Crystal; Symmetry; System; Theory; Remark; Result
amorphous ternary oxide containing indium and gallium in a mole ratio of 1 to 5; -; "Ga atom (neighbours O at 1.80, 1.82, 1.85 and 1.90 Å; nearest metal Ga at 3.00 Å; 3.07 Å from the defect) at interstitial H (charge 0; as unbonded H; nearest metals Ga at 2.2 Å, Ga at 2.9 Å, Ga at 3.0 Å, Ga at 3.1 Å and Ga at 3.1 Å)"; LAK on r2SCAN geometries; "a learned potential made the glass; this form is never the stable one in HSE06"; "integrated s spin density within the atom's PAW sphere -0.001 electrons; p spin population ρp inside the atom's PAW sphere -0.001 electrons; d contribution to the atomic spin moment inside the PAW sphere 0.000 electrons"
gaseous ZrF2Cl2; -; name: dichlorodifluorozirconium; ωB97M-V//ωB97X-D3(BJ); -; IE_v 12.24 eV
a-HfO2 slab with 6.7 surface OH per nm²; -; "reaction O-H* + HfCp(NMe2)3 → O-Hf(C5H5)(NMe2)2* + HNMe2 (HfCp(NMe2)3 = (cyclopentadienyl)tris(dimethylamido)hafnium) at a full inhibitor layer of hexafluoroacetylacetone (enol) (bound by Hhfac + OH* → C5HO2F6* + H2O; 2.5 per nm²), less one molecule per cell,, 1.19 nm² periodic slab, gas held at 10 Pa"; transition-state theory on r2SCAN+rVV10; "not checked against measurements; from a constrained structure, not a true saddle; one patch of a glass that a learned potential made; the reference layer relaxed to a lower form; with estimated vibrations"; "Arrhenius parameter Ea for the rate constant from the adsorbed state at 250 °C 0.77 eV; log10(A / s⁻¹) for the reaction from the adsorbed state at 250 °C 8.1; lg(k/s⁻¹) for the reaction starting from the adsorbed state, 250 °C 0.6; log10 of the rate constant of the reverse reaction in s⁻¹ at 250 °C 5.4; log10 of the reaction probability at 250 °C -9.7"
isolated zirconium adatom on an unsupported 2H-MoS2 monolayer; -; -; rev-vdW-DF2; "the same atoms are lower as another defect; not checked against measurements"; binding energy of the free neutral atom to the sheet (positive if bound) 3.42 eV
acetylacetone (enol) adsorbed on Si(111), with one CH3 on each top Si atom; -; non-dissociative adsorption, θ = 0.87 nm⁻²; RPBE-D3//r2SCAN+rVV10; not checked against measurements; adsorption energy, defined as E(adsorbate/surface) − E(surface) − E(free adsorbate) -0.38 eV
Pca21-phase HfO2 with silicon on 6.25% of its cation sites and charge-uncompensated vacancies on 3.12% of its O sites; -; at zero stress, one Hf30Si2O62 SQS realization, spatially uniform switching, roles of polar and spacer layers exchanged; HSE06 on r2SCAN+rVV10 geometries; not checked against measurements; ferroelectric switching energy barrier 59.3 meV per formula unit
monoclinic gallium oxide; -; interstitial H atom complexed with a Mg dopant on a Ga site (H_{i}–Mg_{Ga}), q = +1, S = 1/2, 6-fold coordinated Ga site with a mean O–Ga distance of 2.00 Å, approximate C1 symmetry; DD-PBE0 on HSE06 geometries; -; "total spin-up minus spin-down population of the Ga atoms -0.01 electrons; total spin-up minus spin-down population of the H atoms 0.00 electrons; total spin-up minus spin-down population of the Mg atoms 0.00 electrons; total spin-up minus spin-down population of the O atoms 1.02 electrons"
amorphous ZrO2; -; reaction Zr-O + NH3 → Zr-NH2 + H-O of one molecule with one Zr-O bond, at one 2.04 Å bond picked as typical, with the attacked Zr bonded to 6 O, and the leaving O to 3 Zr at angles of 106° and 142° to the bond, in the product; r2SCAN+rVV10; "a learned potential made the glass; other bonds change too; the molecule splits at another bond first; the attacked bond doesn't fully break"; "net charge on the attacked Zr by Bader partitioning 2.65 e; net Bader charge on the departing O -1.30 e; Bader charge of the nitrogen from the molecule -1.51 e; transferred-H Bader charge 0.62 e"
amorphous Si3N4 surface with 4.3 NH2 nm⁻² and 4.3 NH nm⁻²; -; "reaction [C5H7O2]* + Mo(NMe2)4 → NMe2* + [C5H7O2]Mo(NMe2)3 (Mo(NMe2)4 = tetrakis(dimethylamido)molybdenum) at a full inhibitor layer of acetylacetone (enol) (bound by Hacac + NH2* → C5H7O2* + NH3; 3.4 per nm²), less one molecule per cell,, surface cell area 1.16 nm²"; r2SCAN+rVV10; "not checked against measurements; from a constrained structure, not a true saddle; its edge-sharing tetrahedra may be unusually reactive; one patch of a glass that a learned potential made; the slab has a lower form"; "TS energy relative to separated reactants 3.06 eV; Ea from the adsorbed state 4.10 eV"
initially bare TiN(100), then modified (N replaced by 3 Cl: 1.4 per nm²); -; recoil ejection of Cl from the surface, single trajectory, Cl bonded to 4 Ti atoms of the slab and 0.95 Å lower than the highest atom, given 4.784 eV of kinetic energy along the outward normal, 0.71 nm² supercell, T = 0 K; r2SCAN molecular dynamics; the fragment may still share charge with the slab where its flight was stopped; "net potential-energy increase ΔEp after 10.17 fs 0.43 eV; net potential-energy increase ΔEp after 21.81 fs 1.33 eV; net potential-energy increase ΔEp after 35.2 fs 2.23 eV; net potential-energy increase ΔEp after 48.24 fs 2.87 eV; net potential-energy increase ΔEp after 65.08 fs 3.39 eV; net potential-energy increase ΔEp after 87.53 fs 3.70 eV"
amorphous ternary oxide containing gallium and zinc in a mole ratio of 2 to 1; -; "Ga atom (neighbours O at 1.81, 1.87, 1.99 and 2.02 Å; nearest metal Ga at 3.05 Å; 1.84 Å from the defect) at an O vacancy (charge +1; the missing O was bonded to 3 Ga; nearest metals Ga at 1.8 Å, Ga at 1.8 Å, Ga at 2.6 Å, Ga at 3.5 Å and Ga at 3.5 Å)"; r2SCAN meta-GGA; "not checked against measurements; a learned potential made the glass; this method's Ga and In couplings were 30 to 70% too small in two measured radicals; the isotropic part lacks core polarization; this form is never the stable one in HSE06"; "isotropic component of the ⁶⁹Ga hyperfine coupling tensor 245 MHz; ⁶⁹Ga hyperfine tensor eigenvalue closest to zero 228 MHz; ⁶⁹Ga hyperfine coupling Ayy (intermediate-magnitude principal value) 230 MHz; ⁶⁹Ga hyperfine principal value (largest in magnitude) 276 MHz"
gas-phase reaction GeCl3(OH) → GeCl3 + OH; -; -; a collision-limit estimate on CCSD(T)//PBE0-D3(BJ); not checked against measurements; "upper-limit estimate of log10(k∞ / s⁻¹) at T = 200 °C -28.1; upper-limit estimate of log10(k∞ / s⁻¹) at T = 300 °C -20.1; upper-limit estimate of log10(k∞ / s⁻¹) at T = 400 °C -14.5"
TiAlN2; I41/amd; O migration by the interstitial mechanism, at rest O takes a site of N and pushes that atom out, at the highest saddle for diffusion within the (001) plane, O next to 1 Al and 2 Ti and 2 N, host N displaced off the lattice sites; r2SCAN meta-GGA; -; "Bader charge on O -1.31 e; V_Bader(O) 8.6 Å^3"
LuNiGe3; Cmmm, no. 65; lattice parameters ordered b > a > c; r2SCAN meta-GGA; -; "lattice parameter along the a axis 4.040 Å; cell length b 21.348 Å; cell parameter along the c axis 4.017 Å"
gas-phase dissociation As(tBu)Cl2 → As(tBu)Cl + Cl; -; -; r2SCAN-D4//ωB97X-D3(BJ); not checked against measurements; dissociation energy at 0 K 3.35 eV
the aqueous cleavage of the Si-O bond of SiF3-OGe(OH)3 (a cluster model of SiGe's oxide) by HF with H3O⁺; -; 3 further explicit waters, etchant at 1 mol/L, its parts already together, associative path; r2SCAN-D4/SMD//B3LYP-D4; "this method missed its lab check; the change with temperature is unreliable"; decadic logarithm of the Eyring–Polanyi rate per bond in s⁻¹ at 80 °C with the pre-formed etchant complex at 1 mol dm⁻³ 6.2
the gas-phase dissociation IrOF3 → IrOF2 + F; -; -; CCSD(T)//ωB97X-D3(BJ); "not checked against measurements; some of this molecule's thresholds have a large triples correction"; dissociation energy at 0 K 2.96 eV
hydroxylated α-Al2O3(0001) surface with 15.3 bridging OH groups per nm²; -; "Si atom (in Cl5Si2; bonded to 3 Cl and Si) of the adsorbed product of the step O-H* + Si2Cl6 → O-Si(SiCl3)Cl2* + HCl (SiCl3 = trichlorosilyl), adsorption density 0.73 nm⁻²"; r2SCAN ΔSCF on r2SCAN+rVV10 geometries; "its lab check passed, but had no case like this; the product may have lower forms"; Si 2p3/2 core ionization energy (relative to the vacuum level of the surface with no adsorbate, calibrated using one experimental peak) 105.95 eV
molybdenum; Im-3m, no. 229; freestanding 0.73-nm-thick (111)-oriented thin film, slab of 8 atomic layers, ordered N adlayer (5.8 atoms/nm²) on the top surface; PBEsol on rescaled r2SCAN geometries; this method missed its lab check on elements' work functions; work function Φ averaged over both faces 4.13 eV
β-Ga2O3 (C2/m) with Zr on 4.17% of the Ga sites (1.6×10²¹ cm⁻³); -; periodic array of neutral dopants, site beside 6 O, at the undoped r2SCAN lattice, site symmetry m, no spin-orbit coupling; r2SCAN meta-GGA; not checked against measurements; "penetration of the Fermi level into the rigid conduction band of the undoped host filled with as many electrons 1.358 eV; electronic density of states at EF from the undoped band structure, rigidly filled with the same number of conduction electrons 2.3e+21 per eV per cm³"
amorphous InGaZnO_x (In/Ga/Zn molar ratio 2/2/1); -; "H atom (neighbours Ga at 1.67 Å (which has 4 O), Zn at 1.68 Å (4 O); nearest O at 2.42 and 2.63 Å) at interstitial H (charge -1; as H on metal; nearest metals Ga at 1.7 Å, Zn at 1.7 Å, In at 3.0 Å, Ga at 3.0 Å and In at 3.2 Å)"; r2SCAN meta-GGA; "such values missed their lab check, which had only other elements; a learned potential made the glass; usually not the lowest form at this charge; includes a lasting rearrangement of the glass"; "²H quadrupole coupling C_Q (eQV_zz/h) 0.063 MHz; asymmetry parameter η of the electric field gradient tensor 0.52"
w-Al0.67Sc0.33N with Be at 18.8% of the metal sites and charge-balancing vacancies at 6.25% of the N sites; -; fully relaxed Al23Sc16Be9N45 supercell, one special quasi-random structure; HSE06 hybrid DFT; -; "static dielectric constant perpendicular to c at fixed strain 9.51; c-axis static dielectric constant, strain-clamped 15.53"
P21/c monoclinic phase of ZrO2 with Cd dopants at 9.38% of cation sites and charge-neutralizing O vacancies at 4.69% of sites; -; fully relaxed Zr29Cd3O61 supercell, one special quasi-random structure; r2SCAN meta-GGA; "not checked against measurements; the polar phase is strongly distorted"; energy difference from the polar Pca2_1 phase, E − E(Pca2_1) -41.3 meV per formula unit
CuF/Cu(111); -; -; optB88-vdW//rev-vdW-DF2; the same calculation in rev-vdW-DF2 missed its lab check on binding energies; "harmonic ΔG_ads at 200 °C, 10 Pa -1.28 eV; harmonic ΔG_ads at 300 °C, 10 Pa -1.04 eV; harmonic ΔG_ads at 400 °C, 10 Pa -0.81 eV"
bixbyite indium oxide; Ia-3, no. 206; Li dopant on an In site (Li_{In}), charge -1, spin 1/2, on the In site with 6 O at a mean 2.19 Å, about C1 symmetry, nucleus: In with 6 O at 2.13 to 2.28 Å, 4.77 Å from the atom with the most spin; r2SCAN on HSE06 geometries; "this charge is never the stable one; the isotropic part lacks core polarization"; "A_iso(¹¹⁵In) -54.2 MHz; ¹¹⁵In dipolar hyperfine coupling T (A∥ = A_iso + 2T) 2.10 MHz"
surface reaction CO(a) → C(a) + O(a) on the Ru(10-15) facet; -; -; optB88-vdW//rev-vdW-DF2; the same calculation in rev-vdW-DF2 missed its lab check; "Ea from the adsorbed reactant 0.90 eV; transition-state level on the energy profile, with the gas-phase reactant as zero -1.13 eV"
CH3N(CH)N/Pt(111); -; -; r2SCAN+rVV10//rev-vdW-DF2; the same calculation in rev-vdW-DF2 missed its lab check; formation energy w.r.t. CH4(g) + NH3(g) + H2(g) 3.92 eV
argutite (germanium dioxide); -; Br dopant on an O site (Br_{O}); DD-RSH-CAM + a hydrogenic model with r2SCAN's band mass; "the host's gap may be too wide; this method missed its lab check"; "(+1/0) CTL above the VBM 5.21 eV; (+1/0) CTL below the CBM 0.02 eV"
4H-silicon carbide; -; interstitial Au atom (Au_{i}), total magnetic moment 1 μB for q = +2 and 0 μB for q = +1, metastable configuration at q = +1; HISS; such barriers missed their lab check, and real ones can be far lower; "ΔEb for hole capture, q = +1 (classical, from potential energy curves along the configuration coordinate) 0.12 eV; Marcus hole-capture barrier, q = +1 0.10 eV"
InGaZnO4 (amorphous, quench rate = 3 K/ps); -; Ga atom (bonded to 4 O at 1.81 to 1.88 Å), no defects, quench #1; r2SCAN meta-GGA; "such values missed their lab check; a learned potential made the glass"; "quadrupole interaction constant C_Q of the ⁷¹Ga nucleus -12.6 MHz; asymmetry parameter η of the electric field gradient tensor 0.30"
Al(CH3)2* + RhF6* -> Al(CH3)2F* + RhF5* on Al/Rh-terminated RhAl (110); -; -; harmonic transition-state theory on rev-vdW-DF2; "this method missed its lab check on barriers; only an estimate, as no saddle converged"; log10(k_rev/s⁻¹) at 300 °C, per site at unit coverages -23.5
gaseous HfCpCl3; -; name: trichloro(cyclopentadienyl)hafnium; ωB97X-D3(BJ); -; zero-point vibrational energy 2.427 eV